1. lithium rhodium phosphide (LiRh₂P) in Fm3̄m: anisotropic Eliashberg theory in PBEsol superconducting temperature by anisotropic Eliashberg theory 0.0 K
2. Li2Ca in Fd-3m: anisotropic Eliashberg theory in PBEsol superconducting temperature by anisotropic Eliashberg theory 0.0 K
3. SrPt₃Be₂ intermetallic in P6/mmm: anisotropic Eliashberg theory in PBEsol superconducting temperature by anisotropic Eliashberg theory 0.0 K
4. RaMg intermetallic in Pm3̄m: anisotropic Eliashberg theory in PBEsol superconducting temperature by anisotropic Eliashberg theory 0.0 K
5. full-Heusler Ru₂TiAl: anisotropic Eliashberg theory in PBEsol superconducting temperature by anisotropic Eliashberg theory 1.8 K
6. beta-tungsten diphosphide: anisotropic Eliashberg theory in PBEsol superconducting temperature by anisotropic Eliashberg theory 0.0 K
7. D03 LaMg₃: anisotropic Eliashberg theory in PBEsol superconducting temperature by anisotropic Eliashberg theory 0.0 K
8. La₃Sn intermetallic in Pm3̄m: anisotropic Eliashberg theory in PBEsol superconducting temperature by anisotropic Eliashberg theory 8.0 K
9. MoTcRh₂ intermetallic in I4̄m2: anisotropic Eliashberg theory in PBEsol superconducting temperature by anisotropic Eliashberg theory 8.5 K
10. lanthanum copper silicide (LaCuSi₃) in I4mm: anisotropic Eliashberg theory in PBEsol superconducting temperature by anisotropic Eliashberg theory 2.5 K
11. SrRh₂SbAs in I4mm: anisotropic Eliashberg theory in PBEsol superconducting temperature by anisotropic Eliashberg theory 1.9 K
12. YCo₂B₂C in I4/mmm: anisotropic Eliashberg theory in PBEsol superconducting temperature by anisotropic Eliashberg theory 0.1 K